r2SCAN run on Nb2Mo2AgCu3 (space group P4mm) finished: enthalpy of formation = 0.2 eV per atom
SCAN+rVV10 run on W3ReS7Te (space group P3m1) finished: enthalpy of formation = -0.6 eV per atom
LDA run on MgHg3S3Te (space group P3m1) (remark: doubtful: it includes the strain energy of another functional's geometry) finished: enthalpy of formation = -0.5 eV per atom
PBEsol run on Ga3BAs4 (space group P3m1) finished: enthalpy of formation = -0.1 eV per atom
PBEsol run on sodium zinc antimonide Na4ZnSb2 (space group R-3m) finished: enthalpy of formation = -0.3 eV per atom
r2SCAN run on Mn2Ti3GaS8 (space group R-3m) (remark: not the ground state; doubtful) finished: enthalpy of formation = -1.3 eV per atom
PET-OMAD-S (machine-learned potential) run on intermetallic PtAg3 (space group Pm-3m) finished: enthalpy of formation = 0.0 eV per atom
r2SCAN run on yttrium scandium aluminum nitride YSc2AlN4 (space group Cm) finished: enthalpy of formation = -1.8 eV per atom
PET-OMat-S (machine-learned potential) run on magnesium vanadium boride MgV2B6 (space group P6/mmm) finished: enthalpy of formation = -0.5 eV per atom
PBEsol run on intermetallic Cu4Zn5 (space group I4/mmm) finished: enthalpy of formation = -0.1 eV per atom
r2SCAN run on In2Al3P4Sb (space group Cm) finished: enthalpy of formation = -0.5 eV per atom
PBEsol run on C4SO7 (space group R3) finished: enthalpy of formation = -0.5 eV per atom
rVV10 run on HfTi3CN3 (space group P4/mmm) finished: enthalpy of formation = -1.5 eV per atom
r2SCAN run on Sr3Sc4O9 (space group R3) finished: enthalpy of formation = -3.6 eV per atom
PBEsol run on Y4P3Bi (space group Pm-3m) finished: enthalpy of formation = -1.4 eV per atom
BLYP run on Ga7N3As4 (space group R3m) (remark: doubtful: it includes the strain energy of another functional's geometry) finished: enthalpy of formation = -0.1 eV per atom